According to rev-vdW-DF2, CsCl-type RuSi(110) (Ru/Si-terminated) with an atomic N adlayer (slab area 0.97 × 10⁻¹⁴ cm² per cell) (remark: the surface itself rearranges) has a work function (14.4 per nm²) of 5.85 eV, a mean Bader charge per adsorbate (14.4 per nm²) of -1.68 e, a work function (16.5 per nm²) of 5.88 eV and a mean Bader charge per adsorbate (16.5 per nm²) of -1.67 e. According to r2SCAN+rVV10, initially bare Cu(110), after adsorbing 11.2 Br per nm² (0.72 nm² cell) (remark: a rebuilt layer, which a real surface needn't reach; this method missed its lab check on level shifts) has a work function of 5.96 eV and a change in work function from the unmodified surface of 1.42 eV. At the rev-vdW-DF2 level, an adlayer of atomic C on Si-terminated NiSi2(111) (1.15 nm² cell) (remark: the surface itself rearranges; may be far too high, as forms that rebuild the surface were set aside) shows a work function (7.8 per nm²) of 4.62 eV and a mean Bader charge per adsorbate (7.8 per nm²) of -2.27 e. According to r2SCAN+rVV10, Au adatom on porous free-standing graphene lacking one six-atom ring, with 6 in-plane N atoms taking the place of the rim atoms (adsorption site, 66-atom periodic sheet) has a work function (on the atom's side) of 4.05 eV.